DFT results

According to r2SCAN+rVV10, Imm2 Cu2GeTe3(010) on R3m InGaZnO4(11-20) has a shortest interatomic distance across the interface of 1.95 angstrom and an interface dipole (ID) of 0.0613 eV.

At the r2SCAN+rVV10 level, I4/mmm indium (110) grown on Fm-3m lithium telluride (111) shows a shortest interatomic distance across the interface of 3.00 angstrom and an interface dipole (ID) of 0.691 eV.

According to r2SCAN+rVV10 with HSE06 band edges, R-3m CuRhO2(11-20) on Fd-3m C(111), fit 2 has a conduction band lineup (CuRhO2 measured from C) of -2.55 eV.

At the r2SCAN+rVV10 level, P6/mmm YGa2 (10-11) grown on F-43m silver iodide (110) (remark: this method failed a lab check: work of separation) shows a work of separation W_sep of 0.848 J/m^2.

At the r2SCAN+rVV10 with HSE06 band edges level, WSeTe/MoSSe bilayer (remark: this method failed a lab check: barrier for holes) shows a valence band lineup (MoSSe measured from WSeTe) of -0.866 eV.

At the r2SCAN+rVV10 level, R-3 CaMgC2O6(10-11) on P63/mmc CuAlO2(11-20) shows a work of separation W_sep of 0.859 J/m^2, a shortest interatomic distance across the interface of 1.92 angstrom and an interface dipole (ID) of -0.780 eV.

According to r2SCAN+rVV10, rhombohedral Mg2InSbO6 [R3] has a work of adhesion to Ag(001) (r2SCAN+rVV10) of 1.52 J/m^2.

At the r2SCAN+rVV10 with HSE06 band edges level, I4/mmm barium peroxide (110) on P4/nmm lanthanum oxybromide (001), coincidence cell 2 shows a valence band lineup (BaO2 measured from LaOBr) of 2.94 eV and a conduction band lineup (BaO2 measured from LaOBr) of 1.77 eV.

At the r2SCAN+rVV10 level, Pm-3m potassium magnesium fluoride (100) grown on F-43m boron nitride (100) shows a work of separation W_sep of 1.22 J/m^2, a shortest interatomic distance across the interface of 1.42 angstrom and an interface dipole (ID) of -1.79 eV.

According to r2SCAN+rVV10 with HSE06 band edges, Cmc21 Bi2SiO5(110) on Fd-3m Si(100), fit 3 has a valence band lineup (Bi2SiO5 measured from Si) of -2.29 eV and a conduction band lineup (Bi2SiO5 measured from Si) of 0.328 eV.

According to r2SCAN+rVV10 with HSE06 band edges, ZrO2-terminated barium zirconate (001) covered by platinum (111) has an n-type Schottky barrier of 2.24 eV.

According to r2SCAN+rVV10, Fm-3m lead selenide (110) grown on Ama2 Sr2GeSe4 (100) has a work of separation W_sep of 0.613 J/m^2, a shortest interatomic distance across the interface of 3.00 angstrom and an interface dipole (ID) of 0.971 eV.

According to HSE06 + spin-orbit coupling, Ga0.75Al0.25Sb/GaSb0.875As0.125, (001) orientation, at the in-plane lattice constant of GaSb has a conduction band lineup (GaSb0.875As0.125 measured from Ga0.75Al0.25Sb) of -0.341 eV, a valence band lineup (Ga0.75Al0.25Sb measured from GaSb0.875As0.125) of -0.101 eV, a calculated band gap of Ga0.75Al0.25Sb of 0.880 eV and a calculated band gap of GaSb0.875As0.125 of 0.438 eV.

According to r2SCAN+rVV10, I4/mmm Rb2HgO2 (001) grown on Pm-3m cesium lead bromide (100) has a work of separation W_sep of 0.415 J/m^2, a shortest interatomic distance across the interface of 2.61 angstrom and an interface dipole (ID) of -2.90 eV.

At the HSE06 + spin-orbit coupling level, Zn0.875Mg0.125S0.125Te0.875/Cd0.8125Mg0.1875S0.1875Se0.8125 on ZnTe(001) shows a conduction band lineup (Cd0.8125Mg0.1875S0.1875Se0.8125 measured from Zn0.875Mg0.125S0.125Te0.875) of -1.01 eV, a valence band lineup (Zn0.875Mg0.125S0.125Te0.875 measured from Cd0.8125Mg0.1875S0.1875Se0.8125) of 0.874 eV, a calculated band gap of Zn0.875Mg0.125S0.125Te0.875 of 1.95 eV and a calculated band gap of Cd0.8125Mg0.1875S0.1875Se0.8125 of 1.81 eV.

According to r2SCAN+rVV10 with HSE06 band edges, P63mc beryllium oxide (11-20) on Fm-3m sodium fluoride (100) has a valence band lineup (BeO measured from NaF) of 2.85 eV and a conduction band lineup (BeO measured from NaF) of 3.61 eV.